compound & symmetry & case & method & result & measured \\
\hline
cubic Al20 Ba1 Ti2 & No. 227 & - & r2SCAN meta-GGA & mass density 3.20 g/cm3; signed distance to the hull of all other phases (positive above) 39 meV per atom; atomization energy per atom 3.79 eV atom⁻¹; Fermi-level density of states 0.29 per eV per atom & - \\
orthorhombic O7 Pb1 Ru2 Tl1 & No. 74 & - & r2SCAN meta-GGA & mass density 8.83 g/cm3; signed distance to the hull of all other phases (positive above) 7 meV per atom; atomization energy per atom 4.52 eV atom⁻¹; Fermi-level density of states 0.40 per eV per atom & - \\
orthorhombic Br5 Cd2 Li5 Mg2 Te5 Zn1 & No. 31 & - & r2SCAN meta-GGA & mass density 3.94 g/cm3; signed distance to the hull of all other phases (positive above) 28 meV per atom; atomization energy per atom 2.87 eV atom⁻¹ & - \\
MnP-type platinum silicide & - & - & r2SCAN meta-GGA & mass density 12.29 g/cm3; signed distance to the hull of all other phases (positive above) -33 meV per atom; atomization energy per atom 5.85 eV atom⁻¹; Fermi-level density of states 0.22 per eV per atom & density = 12.394 g/cm³ (MnP type, X-ray density) \\
triclinic B1 H3 N1 O4 P1 & No. 1 & - & r2SCAN+D4 & mass density 2.23 g/cm3; signed distance to the hull of all other phases (positive above) -15 meV per atom & - \\
tetragonal lithium manganese(III) oxide & - & - & r2SCAN+U & mass density 4.22 g/cm3; signed distance to the hull of all other phases (positive above) 17 meV per atom & LiMnO2 (orthorhombic, Pmmn): density = 4.2 g/cm³ \\
monoclinic Mo1 O6 Te1 & No. 4 & - & r2SCAN+rVV10 & mass density 5.46 g/cm3; signed distance to the hull of all other phases (positive above) 46 meV per atom; atomization energy per atom 4.69 eV atom⁻¹ & - \\
monoclinic Al1 Ca1 F1 O4 Si1 & No. 15 & - & r2SCAN meta-GGA & mass density 3.44 g/cm3; signed distance to the hull of all other phases (positive above) -2 meV per atom; atomization energy per atom 6.25 eV atom⁻¹ & - \\
PbBi14TcAs8S12 & Cm & - & r2SCAN+rVV10 & mass density 7.46 g/cm3; signed distance to the hull of all other phases (positive above) 110 meV per atom; atomization energy per atom 3.17 eV atom⁻¹ & - \\
monoclinic Pt17 S36 Zn1 & No. 10 & - & HSE06+D3 & mass density 8.25 g/cm3; signed distance to the hull of all other phases (positive above) 35 meV per atom & - \\
tetragonal Al1 Hg8 Sb1 Si2 Te16 & No. 81 & - & r2SCAN+rVV10 & mass density 6.97 g/cm3; signed distance to the hull of all other phases (positive above) 27 meV per atom; atomization energy per atom 2.38 eV atom⁻¹ & - \\
monoclinic Bi2 K1 & No. 11 & - & r2SCAN+rVV10 & mass density 7.01 g/cm3; atomization energy per atom 2.29 eV atom⁻¹; Fermi-level density of states 0.296 per eV per atom & - \\
monoclinic Al1 N2 Tc1 & No. 5 & - & r2SCAN meta-GGA & mass density 5.65 g/cm3; atomization energy per atom 5.37 eV atom⁻¹; Fermi-level density of states 0.249 per eV per atom & - \\
triclinic As1 Ca1 Ge16 Mg15 N31 & No. 1 & ISPIN = 1 & r2SCAN meta-GGA & mass density 4.44 g/cm3; atomization energy per atom 4.44 eV atom⁻¹ & - \\
monoclinic Cu1 Gd1 Hg6 S8 Se8 Zn8 & No. 8 & - & r2SCAN+rVV10 & mass density 6.22 g/cm3; signed distance to the hull of all other phases (positive above) 107 meV per atom; atomization energy per atom 2.93 eV atom⁻¹ & - \\
monoclinic C1 O7 Ta2 & No. 10 & - & r2SCAN meta-GGA & mass density 6.40 g/cm3; atomization energy per atom 6.85 eV atom⁻¹ & - \\
C & Immm & - & r2SCAN+rVV10 & mass density 1.95 g/cm3; signed distance to the hull of all other phases (positive above) 426 meV per atom; atomization energy per atom 7.28 eV atom⁻¹ & density = 2.25 g/cm³ (3D-polymerized body-centred orthorhombic, phase C, polycrystal, quenched from 13 GPa, 670 K, direct density measurement); C (phase not stated): cohesive energy = 7.37 eV per atom (0 K) \\
orthorhombic Ga3 La2 Pd4 & No. 64 & - & r2SCAN meta-GGA & mass density 8.78 g/cm3; signed distance to the hull of all other phases (positive above) 38 meV per atom; atomization energy per atom 4.49 eV atom⁻¹; Fermi-level density of states 0.64 per eV per atom & - \\
NaLi2CaAlSiN4 & Pc & - & r2SCAN meta-GGA & mass density 2.88 g/cm3; signed distance to the hull of all other phases (positive above) 25 meV per atom; atomization energy per atom 4.45 eV atom⁻¹ & - \\
cubic K1 O3 W1 & No. 221 & - & r2SCAN+U & mass density 7.39 g/cm3; signed distance to the hull of all other phases (positive above) 20 meV per atom; Fermi-level density of states 0.19 per eV per atom & - \\
trigonal B2 O6 Te1 & No. 147 & - & r2SCAN meta-GGA & mass density 4.12 g/cm3; atomization energy per atom 5.32 eV atom⁻¹ & - \\
rhombohedral silver trifluoromethanesulfonate & No. 148 & - & r2SCAN+rVV10 & mass density 3.43 g/cm3; signed distance to the hull of all other phases (positive above) 127 meV per atom; atomization energy per atom 4.15 eV atom⁻¹ & - \\
monoclinic Sb7 Te1 & No. 12 & - & r2SCAN+rVV10 & mass density 6.92 g/cm3; signed distance to the hull of all other phases (positive above) 62 meV per atom; atomization energy per atom 2.72 eV atom⁻¹; Fermi-level density of states 0.49 per eV per atom & - \\
Mg3Ga10As12 & P3m1 & - & r2SCAN meta-GGA & mass density 4.83 g/cm3; atomization energy per atom 3.20 eV atom⁻¹ & - \\
orthorhombic Cd2 Ga1 Ge2 In1 N6 & No. 33 & - & r2SCAN meta-GGA & mass density 6.71 g/cm3; signed distance to the hull of all other phases (positive above) 6 meV per atom; atomization energy per atom 3.85 eV atom⁻¹ & - \\
orthorhombic Ni5 Pd2 & No. 72 & - & r2SCAN meta-GGA & mass density 9.87 g/cm3; signed distance to the hull of all other phases (positive above) 113 meV per atom; atomization energy per atom 4.39 eV atom⁻¹; Fermi-level density of states 1.08 per eV per atom & - \\
rhombohedral Ge30 Mo1 Na1 Te32 & No. 160 & - & r2SCAN+rVV10 & mass density 6.13 g/cm3; signed distance to the hull of all other phases (positive above) 53 meV per atom; atomization energy per atom 3.32 eV atom⁻¹ & - \\
tetragonal Ba1 C3 Si6 Th2 W6 & No. 123 & - & r2SCAN meta-GGA & mass density 10.35 g/cm3; signed distance to the hull of all other phases (positive above) 164 meV per atom; atomization energy per atom 6.49 eV atom⁻¹; Fermi-level density of states 0.54 per eV per atom & - \\
cubic potassium fluoroborate & No. 198 & - & r2SCAN meta-GGA & mass density 2.54 g/cm3; atomization energy per atom 4.99 eV atom⁻¹ & KBF4 (avogadrite, Pnma): density = 2.5 g/cm³ \\
rhombohedral N8 Sc3 Ti4 W1 & No. 166 & - & r2SCAN meta-GGA & mass density 6.39 g/cm3; atomization energy per atom 6.62 eV atom⁻¹; Fermi-level density of states 0.385 per eV per atom & - \\
rhombohedral Bi4 Li2 Te1 & No. 166 & - & r2SCAN+D4 & mass density 7.00 g/cm3; signed distance to the hull of all other phases (positive above) 102 meV per atom; Fermi-level density of states 0.01 per eV per atom & - \\
Mg2VB5 & R-3m & - & r2SCAN meta-GGA & mass density 3.35 g/cm3; signed distance to the hull of all other phases (positive above) 27 meV per atom; atomization energy per atom 5.25 eV atom⁻¹; Fermi-level density of states 0.30 per eV per atom & - \\